Calculations on the reaction Ru(acac)3(g) + 24 N2O(g) → Ru(s) + 15 CO2(g) + 21/2 H2(g) + 24 N2(g) (acac: acetylacetonate) with ωB97M-V with measured sublimation enthalpies (remark: this method missed its lab check) yield a reaction enthalpy at 298 K of -70.97 eV.

Calculations on the reaction Rh(cod)Cp(g) + 13 O2(g) → Rh(s) + 13 CO2(g) + 17/2 H2(g) (cod: 1,5-cyclooctadiene) with ωB97M(2) with measured sublimation enthalpies (remark: the same calculation in ωB97M-V missed its lab check) yield a reaction enthalpy at 298 K of -53.91 eV.

With ωB97M(2) with measured sublimation enthalpies, we obtain for Mo(CH2CHCHCH2)3(g) + 12 NH3(g) → Mo(s) + 12 HCN(g) + 21 H2(g) (remark: the same calculation in ωB97M-V missed its lab check) a reaction enthalpy at 298 K of 19.28 eV.

Calculations on the reaction Ir(C2H4)2Cp(g) + 5/4 CH3OH(g) → Ir(s) + 9/2 C2H4(g) + 5/4 CO(g) with ωB97M-V with measured sublimation enthalpies (remark: this method missed its lab check) yield a reaction enthalpy at 298 K of 1.29 eV.